First-principles data

We ran PBEsol+DMFT on HfZr3Co4Fe4In4 (P-43m) and found that its calculated Eg is 0.0 eV. We ran DFT-r2SCAN on V3PtB4 (Pmmm) (+3% biaxial strain in the (001) plane) and found that its calculated Eg is 0.0 eV. In the lab, CW2 (hexagonal) shows a band gap of 0 eV (a metal, no gap). We ran r2SCAN+SOC on anti-CdI2-type CW2 and found that its calculated Eg is 0.0 eV. When LuCu6Se8 (Fm-3m) is calculated with r2SCAN-L, the calculated Eg is 0.0 eV. When rhombohedral Hg3ZnSTe3 (R3m) (applied [11-20]–[0001] shear of +1.8%) is calculated with r2SCANh, the calculated Eg is 0.5 eV. When KAgTlAlS4 (I-4) is calculated with mBJ, the calculated Eg is 2.1 eV. When rhombohedral GeBi2Se4 (R-3m) (+1.6% biaxial strain parallel to (0001)) is calculated with OFR2, the calculated Eg is 0.0 eV. When tetragonal Ag2AlBO4 (I-4) is calculated with SCAN0, the calculated Eg is 3.5 eV. When MgHg2Zn2S5 (C2221) is calculated with HSE12s, the calculated Eg is 1.8 eV. We ran DFT-HSE06 on monoclinic C6H8Cl2N2Ni (P2/c) and found that its calculated Eg is 3.7 eV. When triclinic C12H10Cl2CdN2O4 (P-1) is calculated with DD-RSH-CAM, the calculated Eg is 6.0 eV. We ran DFT (LDA) on orthorhombic SnClI (Pnma) and found that its calculated Eg is 2.3 eV. When trigonal RbMgCrI6 (P312) is calculated with DFT-HSE06, the calculated Eg is 2.2 eV. We ran WC on tetragonal Ta5W4Mo (P4/mmm) (uniaxial strain ε = -1.5% along [110]) and found that its calculated Eg is 0.0 eV. We ran HSE06+D3(BJ) on triclinic C10H10Cl2CdN6O2 (P-1) (pressure: 1 GPa) and found that its calculated Eg is 3.7 eV. When triclinic Nb2MoWS6Se2 (P1) (-3% biaxial strain parallel to (001)) is calculated with GFN1-xTB (tight binding), the calculated Eg is 0.0 eV. We ran DFT-r2SCAN on tetragonal CrNb4 (I4/m) (constrained to the TaNb4 lattice) and found that its calculated Eg is 0.0 eV. When tetragonal Be2CdZnSe4 (I-42m) is calculated with DFT-PBEsol, the calculated Eg is 1.9 eV. We ran DFT-HSE06 on Cd7ZnSeTe7 (R3m) and found that its calculated Eg is 1.3 eV. When triclinic ReTe2Cl12 (P-1) is calculated with GW (G0W0@r2SCAN), the calculated Eg is 2.6 eV. We ran DFT-HSE06 on tetragonal CaCu6Ga2 (P4/mmm) and found that its calculated Eg is 0.0 eV. We ran r2SCANh on MgAl2O4 spinel (Fd-3m) (-0.5% biaxial strain parallel to (110)) and found that its calculated Eg is 7.1 eV. When monoclinic SnIBr2 (C2/m) (under biaxial strain of -3% in the (001) plane, other dimensions fixed) is calculated with HSE06+D3, the calculated Eg is 2.9 eV. When CdTe (zincblende, F-43m) is measured, the band gap is 1.56 eV (300 K). We ran HSE06+D3(BJ) on CdTe (P-3m1) and found that its calculated Eg is 1.6 eV. When trigonal Hf2NbS3Te3 (P3m1) (-1% biaxial strain parallel to (0001)) is calculated with HSE06+D3(BJ), the calculated Eg is 0.0 eV. When orthorhombic MgZn3Se3Te (Amm2) is calculated with PBEsol+D3(BJ), the calculated Eg is 1.1 eV. When orthorhombic Rb4AgI5 (Immm) (constrained to the Rb4KI5 lattice) is calculated with TPSSh, the calculated Eg is 3.1 eV. When Ba3NiN2O (P4/mmm) is calculated with DFT (LDA), the calculated Eg is 0.0 eV. When trigonal GaAl5P6 (P31m) is calculated with HSE06@PBE, the calculated Eg is 2.5 eV. When Ca3Ag2Ga (P4/mmm) (-2% biaxial strain in the (100) plane) is calculated with HISS, the calculated Eg is 0.0 eV. We ran DFT-HSE06 on WS3 (Pm-3m) (+1% uniaxial strain along [111]) and found that its calculated Eg is 0.0 eV. We ran non-SCC DFTB+LJ (tight binding) on monoclinic C11H7N (P2_1) and found that its calculated Eg is 3.3 eV.